Calculated properties

When nickel titanium silicide (Ni2TiSi) (Pnma) is calculated with RPBE, the ΔE_H (RPBE) is -0.55 eV.

When intermetallic ErCu4Be(21-31) (P-6m2) is calculated with r2SCAN, the specific surface energy is 1.69 J/m².

When the Cl interstitial (Cl_i) in ilmenite-type zinc metatitanate (R-3) is calculated with r2SCAN, against HSE06's band edges, the donor ionization energy ΔED from the conduction band edge is 2.31 eV, the acceptor charge transition level referenced to the VBM is 2.46 eV and the depth of the defect's deepest level from the nearer band edge is 2.31 eV.

We ran r2SCAN (on a learned potential's structures, which DFT didn't relax again where its forces were small, with any size correction from that potential's own relaxations) on Ca4Al6O13 (I-43m) (ion: Li, by: interstitial, directions: 1) (remark: here with no correction for the supercell's size) and found that its Em (Li_i, lowest-barrier path) is 0.62 eV.